First-principles data

According to transition-state theory on rev-vdW-DF2//r²SCAN+rVV10, Hf(NO3)4 adsorbed on a full inhibitor layer of butanethiol (bound by BuSH → C4H9S* + ½ H2; 6.1 per nm²), less one molecule per cell, on clean W(110) (10 Pa gas pressure, 1.48 nm² cell) (remark: not checked against measurements; the adsorbed precursor is ionized, so this holds only at about one per cell; the reference layer relaxed to a lower form; with estimated vibrations) has a log₁₀ of the equilibrium fractional surface coverage of the undissociated molecule at 250 °C, reactions excluded of -5.1. According to transition-state theory on HSE06-D3(BJ)//r²SCAN+rVV10, (cyclopentadienyl)tris(dimethylamido)hafnium adsorbed on α-cristobalite SiO2(101) surface with a single-silanol density of 4.9 nm⁻² (10 Pa gas pressure, 1.63 nm² cell) (remark: not checked against measurements) has a log₁₀ of the equilibrium fractional surface coverage of the undissociated molecule at 250 °C, reactions excluded of -5.2. According to transition-state theory on optB88-vdW//r²SCAN+rVV10, Mo(CO)6 adsorbed on a full inhibitor layer of trimethoxy(propyl)silane (bound by Si(nPr)(OMe)3 → SiC5H13O2* + CH3O*; 1.7 per nm²) on clean TiN (100) facet (10 Pa gas pressure, 1.78 nm² cell) (remark: not checked against measurements; with estimated vibrations) has a log₁₀ of the equilibrium fractional surface coverage of the undissociated molecule at 250 °C, reactions excluded of -7.9. According to transition-state theory on optB88-vdW//r²SCAN+rVV10, tris(cyclopentadienyl)lanthanum adsorbed on a full inhibitor layer of (dimethylamino)trimethylsilane (bound by SiMe3(NMe2) + H* → SiC3H9* + C2H7N; 2.5 per nm²) on amorphous HfO2 with 6.7 OH per 100 Å² of surface (10 Pa gas pressure, 1.19 nm² cell) (remark: not checked against measurements; one patch of a glass that a learned potential made; with estimated vibrations) has a log₁₀ of the equilibrium fractional surface coverage of the undissociated molecule at 250 °C, reactions excluded of -1.4.